DFT results

formula; symmetry; system; functional; remark; isotropic component of the ⁴⁵Sc hyperfine interaction [MHz]; anisotropic hyperfine constant b of ⁴⁵Sc (A∥ = a + 2b) [MHz]
HfO2; Pca21; Sc on Hf's site, charge +1, spin 1, about C1 symmetry, nucleus: Sc with 7 O at 2.08 to 2.28 Å, part of the defect, 2.15 Å from the atom with the most spin; r²SCAN on HSE06 geometries; "transition-metal guests' couplings missed their lab check; a lower, rearranged state exists; the electron may be partly the host's own"; -13.3; 0.34
wurtzite GaN; P63mc; Mn on Ga's site next to Sc on Ga's site, charge -1, spin 5/2, about Cs symmetry, nucleus: Sc with 4 N at 2.02 to 2.07 Å, part of the defect, 3.2 Å from the atom with the most spin; DD-PBE0 on HSE06 geometries; transition-metal guests' couplings missed their lab check; 0.21; 0.47